{"formula": "Fe", "case": "thin (110)-oriented layer, ≈10-Å-thick layer", "xc": "PBE", "lattice parameter a [Å]": 2.829, "b [Å]": 4.000, "nearest-neighbor distance averaged over all atoms [Å]": 2.450}
{"formula": "TiInO₃", "sg": "R3c", "xc": "RPBE", "magnetization M [μB per atom]": 0.15}
{"formula": "Y3BiO4Cl4", "case": "sheet", "xc": "RPBE", "remark": "doubtful: it includes the strain energy of another functional's geometry", "mixing enthalpy ΔH_mix with respect to BiOCl and YOCl in the same 2D structure [meV per atom]": 6.927}
{"formula": "PdBiSb(0 0 1) surface", "sg": "P1̄", "case": "12.6 Å thick film", "xc": "AM05", "density of electronic states g(E) within roughly 0.2 eV on either side of the Fermi level [states/eV per atom]": 0.496}
{"formula": "Ta₂V₃Si", "sg": "P6₃/mmc", "xc": "PET-MAD-S 1.6 (machine-learned potential)", "cell volume per atom [Å^3/atom]": 14.7}
{"formula": "Y₂SSe₂(112̄0) surface", "sg": "P6̄m2", "case": "8.8 Å thick film", "xc": "PBE", "IP [eV]": 4.10}
{"formula": "vulcanite (CuTe)", "case": "two-dimensional structure, number of layers: 1", "xc": "PBE+D3(BJ)", "cleaving energy [J/m^2]": 0.57}
{"formula": "In₂GaTe₄", "sg": "P3m1", "case": "two-dimensional structure, number of layers: 1", "xc": "r2SCAN", "remark": "doubtful", "work function Φ [eV]": 4.03}
{"formula": "Li₄ZrTiO₆", "sg": "C2", "xc": "LDA", "remark": "doubtful: it includes the strain energy of another functional's geometry", "ΔH_mix relative to Li₂ZrO₃ (C2/c) and Li₂TiO₃ (C2/c) [meV per atom]": 4.400}
{"formula": "Cu2SeTe", "sg": "Pmm2", "case": "neutral Se interstitial, 32-atom cell", "xc": "PBE+D3(BJ)", "density of electronic states g(E) within roughly 0.4 eV on either side of the Fermi level [states/eV per atom]": 0.342}
{"formula": "SnSi₃Ge₄", "sg": "P4̄3m", "xc": "GFN1-xTB (tight binding)", "calculated occupied-unoccupied gap [eV]": 0.075}
{"formula": "orthorhombic PdS₂", "sg": "Pbca", "case": "two-dimensional structure, 2 layers thick", "xc": "rev-vdW-DF2", "conduction band minimum below the vacuum level [eV]": 4.77}
{"formula": "Nb₂CN(1 0 0) surface", "sg": "Imm2", "case": "9.0 Å thick film", "xc": "PBEsol", "work function Φ [eV]": 3.61}
{"formula": "CoFe(1 0 0) surface", "sg": "C2/m", "case": "8.5 Å thick film", "xc": "PBE", "surface energy σ [J/m^2]": 2.51}
{"formula": "InAlPSb", "sg": "R3m", "case": "(11-20) surface, 6.4 Å film", "xc": "PBEsol", "calculated energy gap [eV]": 0.28}
{"formula": "brucite-type H₂NiO₂", "case": "two-dimensional structure, 2 layers thick", "xc": "r²SCAN+rVV10", "cleaving energy [J/m^2]": 0.72}
{"formula": "TiGe", "sg": "P63/mmc", "case": "(0001) surface, 12.7 Å film", "xc": "LDA", "total DOS at the Fermi energy [states/eV per atom]": 0.451}
{"formula": "YTaBr₇Cl", "sg": "P1", "xc": "PET-OMat-S+D3(BJ) (machine-learned potential)", "formation energy from the elements [eV per atom]": -1.60}
{"formula": "LiPN2", "sg": "I-42d", "case": "neutral N vacancy, 32-atom cell", "xc": "HSEsol", "calculated occupied-unoccupied gap [eV]": 1.362, "total magnetization of the cell [μ_B]": 1, "largest single-site spin moment (m_max) [μ_B]": 0.190}
{"formula": "O1-NiO2", "sg": "P-3m1", "case": "sheet, 4 layers", "xc": "LDA", "IP [eV]": 8.34}
{"formula": "In₄Ga₄As₄Bi₃Sb", "sg": "R3m", "xc": "PBEsol", "remark": "doubtful", "C44 [GPa]": 21.03, "VRH Poisson's ratio": 0.365, "polycrystalline longitudinal elastic wave velocity vl [km/s]": 3.297, "speed of sound (shear waves, polycrystal) [km/s]": 1.521, "Debye temperature ΘD from the average sound velocity [K]": 165.1}
{"formula": "Hf₂PS₂Cl", "sg": "Pm", "case": "two-dimensional structure, 4 layers thick", "xc": "SevenNet-l3i5+D3(BJ) (machine-learned potential)", "cleaving energy [J/m^2]": 0.39}
{"formula": "InGa₂SbAs₂(112̄0) surface", "sg": "P3m1", "case": "6.4 Å thick film", "xc": "HSE06", "calculated energy gap [eV]": 0.95}
{"formula": "B2 NiMn", "sg": "Pm-3m", "xc": "PBE", "density of electronic states g(E) within roughly 0.4 eV on either side of the Fermi level [states/eV per atom]": 0.712, "spin polarisation near the Fermi level [%]": -44.65, "largest single-site spin moment (m_max) [μ_B]": 3.533}
{"formula": "IrCoAl₂(1 1 0) surface", "sg": "P4/mmm", "case": "6.2 Å thick film", "xc": "PBEsol", "density of electronic states g(E) within roughly 0.2 eV on either side of the Fermi level [states/eV per atom]": 0.696, "largest single-site spin moment (m_max) [μ_B]": 0.000}
{"formula": "Li₃Sc", "sg": "Pm3̄m", "xc": "PBE", "bulk modulus B0 [GPa]": 22}
{"formula": "ZnGeN2", "sg": "R-3m", "xc": "r2SCAN", "lattice parameter a [Å]": 2.957, "c-axis length [Å]": 15.09, "density [g/cc]": 7.236, "nearest-neighbor distance averaged over all atoms [Å]": 2.078, "minimum nearest-neighbour distance [Å]": 2.031}
{"formula": "perovskite BaZrS₃(0 0 1) surface", "sg": "Pnma", "case": "10.5 Å thick film", "xc": "PBEsol", "remark": "doubtful: it includes the strain energy of another functional's geometry", "surface energy σ [J/m^2]": 0.61}
{"formula": "HfZrN2", "sg": "P4/mmm", "case": "(110) surface, 9.0 Å film", "xc": "PET-OMAD-S (machine-learned potential)", "surface energy σ [J/m^2]": 1.41}
{"formula": "CdZn₅S₂O₄", "sg": "P3m1", "xc": "LDA", "highest Gamma-point phonon wavenumber of the calculated cell [cm⁻¹]": 548.1, "ΔH_mix relative to CdZn₅O₆ (P3m1) and CdZn₅S₆ (P3m1) [meV per atom]": 112.7}
{"formula": "AgCuBr₂(112̄0) surface", "sg": "P3m1", "case": "8.3 Å thick film", "xc": "PBEsol", "conduction band minimum below the vacuum level [eV]": 4.09}
{"formula": "HfMoS₃Te", "sg": "P3m1", "case": "neutral missing S atom (V_S) (site 3 of 3), 24-atom supercell", "xc": "rev-vdW-DF2", "average outward displacement of the defect's nearest neighbors [Å]": 0.021, "largest displacement magnitude among host-lattice atoms [Å]": 0.113}